- alpha-alumina, Ge-for-Al substitution next to a Ca-for-Al substitution, lowest-energy configuration for each charge state: HSE06 hybrid DFT (remark: the supercell may bias an open shell's anisotropy; not checked against measurements) slope of defect formation energy vs. (001) biaxial tensile strain, charge state +1, Fermi level at VBM -302 meV/%, dE_f/dε for uniaxial stress ∥ [100] (ε > 0 in tension, q = +1, E_F = E_VBM, min. over orientations) -137 meV/%, maximum strain derivative of the defect formation energy over orientations, uniaxial tension along [100], charge state +1, Fermi level at the VBM -86 meV/%